Simulation summary

* monoclinic TaVTe4 [P2/m]: r2SCAN+rVV10 layer exfoliation energy 20.9 meV/Å², exfoliation energy E_exf 82 meV atom⁻¹, exfoliation energy E_exf referenced to a more stable stacking sequence 21.5 meV/Å², work function of the layer 4.85 eV, layer thickness between outermost atomic planes 3.55 Å
* monoclinic Ca6Sb2AsP [P21/c], antimony antisite on the phosphorus site (Sb_P), in the growth limit that most favours this defect: r2SCAN+rVV10 with HSE06 band edges formation energy with the Fermi level at midgap 0.82 eV
* CsC3N3Se3 [C2/c]: r2SCAN+rVV10 layer thickness between outermost atomic planes 8.49 Å, center-to-center distance between adjacent layers in the bulk 11.16 Å, closest atomic contact between neighboring layers 3.65 Å
* tetragonal FeNiRh4Al2(101) [P4/mmm], top layer 2 Rh, then 2 Al: DFT-r2SCAN work function 4.40 eV